| Compound | System | Theory | Remark | Isotropic ⁵⁷Fe hyperfine coupling constant A_iso [MHz] | Anisotropic ⁵⁷Fe hyperfine coupling constant b (A∥ = a + 2b) [MHz] |
|---|---|---|---|---|---|
| wurtzite gallium nitride | defect pair of a Fe dopant on a Ga site and a Cd dopant on a Ga site (FeGa–CdGa), charge -1, spin 5/2, about Cs symmetry, nucleus: Fe with 4 N at 1.90 to 1.99 Å, part of the defect and with the most spin | PBEsol on HSE06 geometries | transition-metal guests' couplings missed their lab check; the orbital term is left out, and may be large | -11.1 | -0.25 |